{"compound": "B4Fe2Mn", "space_group": "Immm", "method": "DFT-PBEsol", "ΔE_f [eV per atom]": -0.4}
{"compound": "In2S2Te", "space_group": "R3m", "method": "r²SCAN+rVV10", "ΔE_f [eV per atom]": -0.6}
{"compound": "zinc-blende AsGa", "space_group": "F-43m", "method": "DFT-r2SCAN", "ΔE_f [eV per atom]": -0.5, "expt.": "formation enthalpy -71 kJ/mol (298 K)"}
{"compound": "C4H12NBr", "space_group": "P4/nmm", "method": "r²SCAN+rVV10", "ΔE_f [eV per atom]": -0.2}
{"compound": "CF2O3S2", "space_group": "P3121", "method": "r²SCAN+rVV10", "ΔE_f [eV per atom]": -1.0}
{"compound": "rock-salt AlSb", "space_group": "Fm-3m", "method": "r²SCAN+rVV10", "ΔE_f [eV per atom]": 0.0, "expt.": "AlSb (cubic, F-43m): formation enthalpy -50.2 kJ/mol, or -0.26 eV/atom (298 K)"}
{"compound": "B2CrNb2", "space_group": "P4/mbm", "method": "DFT-r2SCAN", "ΔE_f [eV per atom]": -0.7}
{"compound": "O8Sn3Sr2", "space_group": "P63mc", "method": "DFT-r2SCAN", "ΔE_f [eV per atom]": -2.2}
{"compound": "B2BaCuO5", "space_group": "C2", "method": "r²SCAN+U+rVV10", "ΔE_f [eV per atom]": -2.5}
{"compound": "Cu5FeO8", "space_group": "P-1", "method": "r²SCAN+U", "ΔE_f [eV per atom]": -0.7}
{"compound": "KFe2S3", "space_group": "Cmcm", "method": "DFT-r2SCAN", "ΔE_f [eV per atom]": -0.9}
{"compound": "F8OV2", "space_group": "P2/c", "method": "r²SCAN+U", "ΔE_f [eV per atom]": -2.7}
{"compound": "AuCu3-type In3Sc", "space_group": "Pm-3m", "method": "DFT-r2SCAN", "ΔE_f [eV per atom]": -0.4}
{"compound": "AlCaMg", "space_group": "Imma", "method": "r²SCAN+rVV10", "ΔE_f [eV per atom]": -0.2}
{"compound": "Al3C5Hf3", "space_group": "P63/mmc", "method": "DFT-r2SCAN", "ΔE_f [eV per atom]": -0.7}
{"compound": "Ca2Ga3Zn", "space_group": "Cm", "method": "DFT-r2SCAN", "ΔE_f [eV per atom]": -0.5}